Calculated properties

| Formula | Space group | System | experiment | Functional | Cohesive energy [eV per atom] |
|---|---|---|---|---|---|
| C15 Cu2Mg | - | - | - | r2SCAN+rVV10 | 3.47 |
| Na3Li(SO4)2·6H2O | R3c, #161 | - | - | r²SCAN | 3.90 |
| CsSbSe2 | P21/c | - | - | r2SCAN+rVV10 | 3.09 |
| Na2MnGe2Se6 | I4/mcm | - | - | r2SCAN+rVV10 | 3.47 |
| MnCu6La4S10 | P-1, #2 | - | - | r2SCAN+rVV10 | 5.06 |
| CdCl2-type cobalt chloride | - | - | cohesive energy = 3.47 eV per atom | r²SCAN | 3.44 |
| α-tungsten hexachloride | - | - | - | r²SCAN | 3.31 |
| cubic SrF2 | Fm-3m | - | cohesive energy = 367.1 kcal/mol | r²SCAN | 5.42 |
| L21 MnFe2Si | - | - | - | r2SCAN+rVV10 | 4.74 |
| strontium hexaferrite (SrFe12O19) | - | - | - | r²SCAN | 5.28 |
| Ba2TiO4 | P21/c | on the r2SCAN structure | - | diffusion Monte Carlo | 5.97 |
| ThOSe (thorium oxyselenide) | P4/nmm, #129 | - | - | r2SCAN+rVV10 | 7.24 |